Computed values

According to PBEsol+D3(BJ), La₄O₃S₃ in P2/m, No. 10 (at 6 GPa) (remark: doubtful) has an orientationally averaged effective hole mass (harmonic average) of 0.601 m₀.
At the DFT-PBE level, TaVO₅ in Pm, No. 6 (at 20 GPa) shows an orientationally averaged effective hole mass (harmonic average) of 1.824 m₀.
According to r²SCAN+rVV10, Ta2SnTiO8 in I-42m has an orientationally averaged effective hole mass (harmonic average) of 3.894 m₀.
At the LAK level, KScTi2O6 in Amm2 shows an orientationally averaged effective hole mass (harmonic average) of 1.697 m₀.
According to DFT (r2SCAN), Pb₄SSeTe₂ in Pmm2, No. 25 ((001)-plane biaxial strain: -1.6%) (remark: doubtful) has an orientationally averaged effective hole mass (harmonic average) of 0.126 m₀.
At the PBE+D3 level, Al₄Se₃S in P3m1, No. 156 shows an orientationally averaged effective hole mass (harmonic average) of 0.501 m₀, a modulus of rigidity (Hill average) of 17.72 GPa, a Young's modulus (Voigt–Reuss–Hill average) of 44.59 GPa, an elastic stiffness coefficient c11 of 93.42 GPa and an elastic stiffness coefficient c12 of 25.73 GPa.
According to DFT-PBE, tetragonal rutile stannic oxide ((001)-plane biaxial strain: -1.6%) has an orientationally averaged effective hole mass (harmonic average) of 1.358 m₀, an E_strain of 5.451 meV atom⁻¹ and a mean biaxial stress (tension positive) of -4.470 GPa.
At the DFT-PBE level, SnGe₃Si₂N₈ in Pm, No. 6 (-0.75% [100] uniaxial strain) shows an orientationally averaged effective hole mass (harmonic average) of 1.920 m₀, an E_strain of 0.516 meV atom⁻¹ and a longitudinal stress in uniaxial tension (+) or compression (−) of -1.406 GPa.
At the DFT-PBE level, thallium lead triiodide in Pm3̄m, No. 221 shows an orientationally averaged effective hole mass (harmonic average) of 0.143 m₀, a modulus of rigidity (Hill average) of 5.31 GPa, a Young's modulus (Voigt–Reuss–Hill average) of 14.27 GPa, an elastic stiffness coefficient c11 of 37.24 GPa and an elastic stiffness coefficient c12 of 4.30 GPa.
At the DFT-PBEsol level, SrCd4S5 in R-3m (at 6 GPa) (remark: doubtful) shows an orientationally averaged effective hole mass (harmonic average) of 0.464 m₀.
At the GFN1-xTB (tight binding) level, GeSi₁₁ in Cm, No. 8 shows an orientationally averaged effective hole mass (harmonic average) of 0.284 m₀, a modulus of rigidity (Hill average) of 45.67 GPa, a Young's modulus (Voigt–Reuss–Hill average) of 115.8 GPa, a ν_VRH of 0.268 and an empirically predicted hardness HV of 6.896 GPa.
At the DFT-PBE level, ScInN2 in C2/m (remark: doubtful) shows an orientationally averaged effective hole mass (harmonic average) of 0.611 m₀.
According to mBJ, rutile-type zinc difluoride (+1.6% [100] uniaxial strain) has an orientationally averaged effective hole mass (harmonic average) of 2.721 m₀.
At the r²SCAN+rVV10 level, ZrSi3O8 in C2 (remark: doubtful) shows an orientationally averaged effective hole mass (harmonic average) of 2.362 m₀.
According to DFT (r2SCAN), HfSiN₂O in P2₁, No. 4 (at the lattice parameters of GeSiN₂O) has an orientationally averaged effective hole mass (harmonic average) of 1.468 m₀.
At the GLLB-SC level, BaCaTi₂O₆ in P4/mmm, No. 123 ((110)-plane biaxial strain: +1.5%) shows an orientationally averaged effective hole mass (harmonic average) of 1.595 m₀.
According to DFT (LDA), alpha-gallia in R3̄c, No. 167 (uniaxially strained by +1.5% along [11̄00], zero transverse strain) (remark: doubtful) has an orientationally averaged effective hole mass (harmonic average) of 1.387 m₀.
According to DFT-PBE, a two-dimensional (2D) nanosheet of BiSb₃Te₆ (+1% equibiaxial in-plane strain) has an orientationally averaged effective hole mass (harmonic average) of 0.506 m₀, an E_strain of 1.181 meV atom⁻¹ and a mean normal membrane stress (tension positive) of 0.689 N/m.
At the DFT (r2SCAN) level, TiSiC₂ in Cm, No. 8 ((001)-plane biaxial strain: -1.6%) shows an orientationally averaged effective hole mass (harmonic average) of 0.860 m₀.
According to DFT (r2SCAN), Cd4SSeTe2 in Pm has an orientationally averaged effective hole mass (harmonic average) of 0.239 m₀.
At the GLLB-SC level, InTeI in P21/c (on the lattice of AuTeI) shows an orientationally averaged effective hole mass (harmonic average) of 0.525 m₀.
At the DFT-PBE level, Mg2Zn3S4Se in R3m (+4.5% uniaxial strain along [11-20], other dimensions held) shows an orientationally averaged effective hole mass (harmonic average) of 0.637 m₀, an E_strain of 11.88 meV atom⁻¹ and a longitudinal stress in uniaxial tension (+) or compression (−) of 3.856 GPa.
At the DFT-PBE level, YScGaN₃ in I4mm, No. 107 shows an orientationally averaged effective hole mass (harmonic average) of 0.414 m₀.
As measured, TiO2 (anatase, I41/amd) has a hole mass of 0.8 m_e. At the DFT (r2SCAN) level, titania in R3̄m, No. 166 (remark: doubtful) shows an orientationally averaged effective hole mass (harmonic average) of 1.351 m₀.